DFT results

r2SCAN on HSE06 geometries gives a niobium-on-hafnium substitution in monoclinic HfO2 in P21/c (charge 0, spin 1/2, about C1 symmetry, nucleus: Nb with 7 O at 2.00 to 2.26 Å, part of the defect and with the most spin) (remark: transition-metal guests' couplings missed their lab check; much of the isotropic part may be the PAW potential's error; the PAW potential put a test molecule's isotropic part far off; the orbital term is left out, and may be large; in a test radical the isotropic part was over 25% off the all-electron value) a ⁹³Nb isotropic hyperfine coupling constant of -268 MHz.